{"formula": "RbKAuP", "sg": "P21/m", "xc": "r2SCAN meta-GGA", "lowest zone-center optical phonon frequency (negative if imaginary) [1/cm]": 41.38}